Computed values

Crystal; Symmetry; System; Theory; Remark; Result
VTa2NbC4; I-4m2; neutral vanadium antisite on the tantalum site (site 1 of 2), 32-atom cell; r2SCAN+SOC; -; mean density of states in a window of roughly ±0.4 eV centred on E_F 0.414 states/eV per atom
AuSb4Te7; P-3m1; lead dopant on an antimony site (site 2 of 2), 1 in 12; vdW-DF2; doubtful: the cells may differ in a second way, such as a distortion that only some of them made, so their differences needn't come from the stated change; mean density of states in a window of roughly ±0.4 eV centred on E_F 0.574 states/eV per atom
Co4NiCu3; R-3m; neutral vacant copper site, 32-atom cell; DFT-r2SCAN; -; "mean density of states in a window of roughly ±0.4 eV centred on E_F 0.796 states/eV per atom; spin polarisation in the vicinity of the Fermi level -66.55 %; total magnetic moment per cell 31.79 μ_B; largest single-site spin moment (m_max) 1.977 μ_B"
Hf2ZrCr2N5; R-3m; neutral native nitrogen interstitial, 40-atom cell; DFT-PBEsol; -; "mean density of states in a window of roughly ±0.4 eV centred on E_F 0.405 states/eV per atom; spin polarisation in the vicinity of the Fermi level 16.58 %; total magnetic moment per cell 18.84 μ_B; largest single-site spin moment (m_max) 2.184 μ_B"
Sc3Pd4Ag; R-3m; tungsten dopant on a scandium site (8-fold site), 1 in 12; DFT-HSE06; -; mean density of states in a window of roughly ±0.4 eV centred on E_F 0.458 states/eV per atom
Ti4GaGe7; C2; silicon dopant on a germanium site (site 1 of 5), 1 in 28; SOGGA; -; mean density of states in a window of roughly ±0.4 eV centred on E_F 0.291 states/eV per atom
BaCaCuO3; C2/m; -; BEEF-vdW; -; mean density of states in a window of roughly ±0.4 eV centred on E_F 0.131 states/eV per atom
MgLaCu2Si2; C2/m; gold dopant on a copper site, 1 in 8; DFT-r2SCAN; -; mean density of states in a window of roughly ±0.4 eV centred on E_F 0.340 states/eV per atom